Computed values

At the PBEsol ΔSCF on r2SCAN+rVV10 geometries level, a surface Hf atom (bonded to 6 O, and to O of the adsorbate; 0.9 Å below the adsorbate-free surface's top heavy atom; one of 3 alike) beside intact adsorbed Mo(CO)6 on clean (-111)-oriented monoclinic HfO2 surface (coverage 0.76 per nm²) (remark: its lab check passed, but had no case like this; its calibration, in a metal, may not carry over; less sure for a transition metal in a compound) shows a Hf 4f7/2 core-electron binding energy (CEBE) from the adsorbate-free substrate's vacuum level on a scale anchored to one measured line of 21.28 eV.